{"formula": "K2Cu(CO3)2", "sg": "Fdd2", "xc": "r²SCAN and HSE06", "centre of the most intense infrared absorption band [cm^-1]": 1312, "intensity of the strongest IR band [km/mol]": 2770, "sum of infrared (IR) band intensities [km/mol]": 6744, "frequency of the highest polar LO mode [cm^-1]": 1607}
{"formula": "RuTa2O7F", "sg": "Cmmm", "xc": "r²SCAN and HSE06", "ε(0)": 113.0}
{"formula": "Ge(SO3)2", "sg": "P21/c", "xc": "r2SCAN meta-GGA", "frequency of the highest polar LO mode [cm^-1]": 1011}
{"formula": "Ba2GaSbO", "sg": "P21/m", "case": "electrons", "xc": "r²SCAN with spin–orbit coupling", "remark": "The undoped crystal's own electrons and holes change the coefficient by 10 μV/K or more up to 10¹⁸ per cm³ at 600 K and up to 10¹⁹ at 900 K, and the second set's often at heavier doping and lower temperature too. Those values hang on the gap, and on giving electrons and holes the same relaxation time. r2SCAN usually makes a gap too narrow. HSE06 gives these bands a gap of 0.51 eV", "600 K Seebeck coefficient when doped to 1e+18 carriers per cubic centimeter [uV/K]": -230, "600 K Seebeck coefficient when doped to 1e+19 carriers per cubic centimeter [uV/K]": -249, "600 K Seebeck coefficient when doped to 1e+20 carriers per cubic centimeter [uV/K]": -111, "600 K Seebeck coefficient when doped to 1e+21 carriers per cubic centimeter [uV/K]": -82}
{"formula": "HfPN3", "sg": "C2/c", "xc": "r2SCAN meta-GGA", "1D u_rms(Hf) at 0 K [angstrom]": 0.028, "1D u_rms(P) at 0 K [angstrom]": 0.036, "1D u_rms(N) at 0 K [angstrom]": 0.050}
{"formula": "BaZnBe2(BO3)2F2", "sg": "P-3", "case": "for T = 600 K", "xc": "r2SCAN meta-GGA", "lattice thermal conductivity κ_L in the a direction [W/m-K]": 3.6, "κ_ph ∥ b [W/m-K]": 3.6, "lattice thermal conductivity along the c axis [W/m-K]": 1.4}
{"formula": "rubidium silver selenide RbAgSe4", "sg": "P212121", "case": "for T = 300 K", "xc": "r²SCAN+rVV10", "κ_L [W/m-K]": 0.40, "isotope-pure lattice thermal conductivity (LTC) [W/m-K]": 0.40, "lattice thermal conductivity including grain-boundary scattering (100 nm grains) [W/m-K]": 0.35, "lattice thermal diffusivity α_L [mm²/s]": 0.28, "volumetric heat capacity at constant volume [MJ/(m³ K)]": 1.42, "heat-capacity-weighted mean anharmonic linewidth relative to frequency (%)": 5.2}
{"formula": "barium strontium calcium telluride Ba3SrCa2Te6", "sg": "C2/m", "case": "conduction-band electrons", "xc": "r²SCAN with spin–orbit coupling", "900 K Seebeck coefficient when doped to 1e+18 carriers per cubic centimeter [uV/K]": -630, "900 K Seebeck coefficient when doped to 1e+19 carriers per cubic centimeter [uV/K]": -432, "900 K Seebeck coefficient when doped to 1e+20 carriers per cubic centimeter [uV/K]": -239, "900 K Seebeck coefficient when doped to 1e+21 carriers per cubic centimeter [uV/K]": -82}